DFT results

formula & symmetry & system & functional & result \\
\hline
BiBr₃ & - & freestanding sheet & DFT-PBEsol & lattice constant a 7.213 Å; mean nearest-neighbor separation 2.868 Å; distance between the outermost atomic planes 3.332 Å; average distance d_avg from Bi to the 6 nearest atoms 2.868 Å \\
BiSb₃Se₂Te₄ & Cm, No. 8 & substitutional Sn impurity at the Sb site (Sn_{Sb}) (site 3 of 3), 1 in 9 & PBE+D3(BJ) & lattice constant a 7.295 Å; lattice parameter b 4.204 Å; c lattice constant 19.72 Å; doped-site bond distance d_avg, averaged over the 6 nearest neighbours 3.072 Å; ΔV_atom/V_atom -0.302 % \\
TiO₂ & Imma, No. 74 & substitutional N impurity at the O site (N_{O}) (site 1 of 2), under +3% of biaxial strain in the (100) plane, 5% N & DFT-PBEsol & lattice constant a 3.697 Å; lattice parameter b 3.886 Å; c lattice constant 9.839 Å; doped-site bond distance d_avg, averaged over the 3 nearest neighbours 2.000 Å; ΔV_atom/V_atom 0.608 % \\
Hf₂ZrSSe₅ & P3m1, No. 156 & - & PBE+D3(BJ) & lattice constant a 3.707 Å; c lattice constant 18.06 Å \\